We ran r2SCAN on Ba3Sc2O5Se in P4/mmm and found that its ΔE$_{f}$ is -3.3 eV/atom.

When V5Si3B in P63/mcm is calculated with r2SCAN, the ΔE$_{f}$ is -0.7 eV/atom.

We ran RPBE on the (110) face of Heusler Ni$_{2}$MnGe and found that its E$_{ad}$ of N using RPBE is -0.29 eV.

When tetragonal Cd1 Li2 O4 Ti1 in I-42m is calculated with r2SCAN (remark: no self-trapped carrier was found), the self-trapping energy E$_{ST}$ for electrons is 0.00 eV and the energy gain from electron self-localization on a metal or metalloid atom is 0.00 eV.

When Sc7TaB24O48 in P1 is calculated with r2SCAN, the elastic shear modulus is 27 GPa and the E-modulus is 67 GPa.

When TmPaO4 in P4/mmm is calculated with HSE06 (remark: 4f levels left out), the calculated direct band gap is 4.39 eV.

We ran r²SCAN+rVV10 on the (001) surface of scheelite-type YVO4 in I41/a and found that its surface energy is 1.0 J/m2.

When Sr3PtP4 in Immm is calculated with PBEsol, the ΔE$_{f}$ is -1.0 eV/atom.

When the (001) face of monoclinic Ag1 In1 Mo2 O8 in C2/c is calculated with r2SCAN (remark: may be polar), the surface energy is 0.8 J/m2.

We ran r2SCAN on the (321) face of cubic Nb13 Ti3 in Pm-3m and found that its surface energy is 2.3 J/m2.

When an interstitial Mg atom (Mg$_{i}$) in triclinic ordered Ga$_{1.5}$Al$_{0.5}$O$_{3}$ in P-1 is calculated with the study of a defect (r²SCAN, against HSE06's band edges), the formation energy of the defect with the Fermi level at mid-gap, under growth conditions that favour it is 2.07 eV and the interstitial formation energy at mid-gap (elemental reference) is -0.96 eV.

We ran PBEsol on rhombohedral Au1 C2 Hf4 N1 in R-3m and found that its net spin moment is 0.0 μB per atom.